Computed values

Within r2SCAN+rVV10, free-standing TiO2 in the rutile structure (P42/mnm, (001) slab, thickness = 10 cation layers) ((2×2) cell, 12 H2O(ads)/84 Å² on each side) (remark: not checked against measurements) is found to have a surface stress along the 9.17 Å cell edge (tensile positive) of -1.28 N/m, a diagonal component of the surface stress tensor perpendicular to the 9.17 Å lattice vector (tension taken as positive) of -1.28 N/m and a magnitude of the surface shear stress along the 9.17 Å cell edge of 0.00 N/m.